Computed values

We ran DFT-r2SCAN on SrIn2 (space group P6_3/mmc, No. 194) and found that its volumetric mass density is 5.90 g cm⁻³, its E_compound − E_competing phases is -103 meV per atom, its crystal binding energy relative to isolated atoms is 2.82 eV per atom and its D(EF) is 0.11 per eV per atom.
When LiAl2H7(111) surface (space group C2/c, No. 15) is calculated with DFT-r2SCAN, the surface energy γ is 0.5 J/m2.
We ran DFT-r2SCAN on Mn3CSb (space group R-3m) and found that its E_compound − E_competing phases is 51 meV per atom and its D(EF) is 0.50 per eV per atom.
When Co2AlSi2 (space group P3m1, No. 156) is calculated with DFT-r2SCAN, the magnetic moment per atom is 0.0 μB per atom.